DFT results

Q: What does optB86b-vdW give for bilayer InSe (parallel, AbbA BccB → AbbA CaaC sliding) (out-of-plane pressure of 1 GPa, stacking labeled bottom to top, anions in uppercase) (remark: the same calculation in r2SCAN+rVV10 missed its lab check; sensitive to the choice of valence shells)?
A: The shear domain wall width (Frenkel-Kontorova model) is 2.66 nm.

Task: estimate the r²SCAN+rVV10 result for an antiparallel bilayer of HfS2 sliding from AbC AcB to AbC BaC stacking (at +2% biaxial strain, sites lettered from the bottom, anions in capitals) (remark: this method missed its lab check).
Answer: shear domain wall width (Frenkel-Kontorova model) 4.84 nm

Q: What does rev-vdW-DF2 give for a stack of two identically oriented BN monolayers gliding from the Ab Bc to the Ab Ca arrangement (strain: -4% biaxial, stacking order: bottom → top, anions: uppercase) (remark: the same calculation in r2SCAN+rVV10 missed its lab check; sensitive to the choice of valence shells)?
A: The shear domain wall width (Frenkel-Kontorova model) is 7.33 nm.

Task: estimate the optB86b-vdW result for parallel-stacked bilayer MoS2 along the AbA BcB → AbA CaC sliding path (out-of-plane pressure of 4 GPa, stacking labeled bottom to top, anions in uppercase) (remark: the same calculation in r2SCAN+rVV10 missed its lab check; sensitive to the choice of valence shells).
Answer: shear domain wall width (Frenkel-Kontorova model) 2.49 nm

Task: estimate the optB86b-vdW result for antiparallel BL SnS2 in the AbC AcB → AbC BaC sliding transition (out-of-plane pressure of 4 GPa, stacking labeled bottom to top, anions in uppercase) (remark: the same calculation in r2SCAN+rVV10 missed its lab check; sensitive to the choice of valence shells).
Answer: shear domain wall width (Frenkel-Kontorova model) 2.00 nm

Task: estimate the LDA result for antiparallel BL PtS2 in the AbC AcB → AbC BaC sliding transition (strain: +2% biaxial, stacking order: bottom → top, anions: uppercase) (remark: the same calculation in r2SCAN+rVV10 missed its lab check).
Answer: shear domain wall width (Frenkel-Kontorova model) 2.82 nm

Task: estimate the r²SCAN+rVV10 result for antiparallel BL ZrSe2 in the AbC AcB → AbC BaC sliding transition (strain: +2% biaxial, stacking order: bottom → top, anions: uppercase) (remark: this method missed its lab check).
Answer: shear domain wall width (Frenkel-Kontorova model) 4.49 nm

Q: What does r²SCAN+rVV10 give for a bilayer of α-In2Se3-type Ga2S3 (fourfold side down) on α-In2Se3-type Ga2S3 (fourfold side up) sliding from AcBbA BcCaB to AcBbA CaAbC stacking (sites lettered from the bottom, anions in capitals) (remark: this method missed its lab check)?
A: The shear domain wall width (Frenkel-Kontorova model) is 3.97 nm.

Q: What does r²SCAN+rVV10 give for bilayer α-In2Se3 (tetrahedral sides facing each other) sliding from AcBbA BcCaB to AcBbA CaAbC stacking (strain: +4% biaxial, stacking order: bottom → top, anions: uppercase) (remark: this method missed its lab check)?
A: The shear domain wall width (Frenkel-Kontorova model) is 2.93 nm.

Q: What does r²SCAN+rVV10 give for an antiparallel bilayer of PtSe2 sliding from AbC AcB to AbC BaC stacking (at -2% biaxial strain, sites lettered from the bottom, anions in capitals) (remark: this method missed its lab check)?
A: The shear domain wall width (Frenkel-Kontorova model) is 3.28 nm.

Task: estimate the LDA result for antiparallel BL HfSe2 in the AbC AcB → AbC BaC sliding transition (strain: -2% biaxial, stacking order: bottom → top, anions: uppercase) (remark: the same calculation in r2SCAN+rVV10 missed its lab check; rough, as the gap is nearly or fully closed).
Answer: shear domain wall width (Frenkel-Kontorova model) 4.43 nm

Task: estimate the optB86b-vdW result for an antiparallel bilayer of SnSe2 sliding from AbC AcB to AbC BaC stacking (under a vertical pressure of 4 GPa, sites lettered from the bottom, anions in capitals) (remark: the same calculation in r2SCAN+rVV10 missed its lab check; sensitive to the choice of valence shells).
Answer: shear domain wall width (Frenkel-Kontorova model) 1.83 nm

Task: estimate the rev-vdW-DF2 result for parallel-stacked bilayer WSe2 along the AbA BcB → AbA CaC sliding path (stacking listed bottom to top, anions in uppercase) (remark: the same calculation in r2SCAN+rVV10 missed its lab check; sensitive to the choice of valence shells).
Answer: shear domain wall width (Frenkel-Kontorova model) 4.08 nm

Q: What does r²SCAN+rVV10 give for bilayer GaSe (parallel, AbbA BccB → AbbA CaaC sliding) (stacking listed bottom to top, anions in uppercase) (remark: this method missed its lab check)?
A: The shear domain wall width (Frenkel-Kontorova model) is 4.55 nm.

Q: What does rev-vdW-DF2 give for parallel-stacked bilayer WS2 along the AbA BcB → AbA CaC sliding path (strain: +1% biaxial, stacking order: bottom → top, anions: uppercase) (remark: the same calculation in r2SCAN+rVV10 missed its lab check; sensitive to the choice of valence shells)?
A: The shear domain wall width (Frenkel-Kontorova model) is 4.05 nm.

Q: What does rev-vdW-DF2 give for parallel-stacked bilayer MoSe2 along the AbA BcB → AbA CaC sliding path (strain: +2% biaxial, stacking order: bottom → top, anions: uppercase) (remark: the same calculation in r2SCAN+rVV10 missed its lab check; sensitive to the choice of valence shells)?
A: The shear domain wall width (Frenkel-Kontorova model) is 3.40 nm.

Task: estimate the rev-vdW-DF2 result for a parallel H-MoTe2 homobilayer along the lateral displacement pathway from AbA BcB to AbA CaC (out-of-plane pressure of 4 GPa, stacking labeled bottom to top, anions in uppercase) (remark: the same calculation in r2SCAN+rVV10 missed its lab check; sensitive to the choice of valence shells).
Answer: shear domain wall width (Frenkel-Kontorova model) 1.99 nm

Q: What does optB86b-vdW give for a bilayer of MoSSe (S-Mo-Se from the bottom) on MoSSe (Se-Mo-S from the bottom) sliding from AbA BcB to AbA CaC stacking (stacking listed bottom to top, anions in uppercase) (remark: the same calculation in r2SCAN+rVV10 missed its lab check; sensitive to the choice of valence shells)?
A: The shear domain wall width (Frenkel-Kontorova model) is 3.77 nm.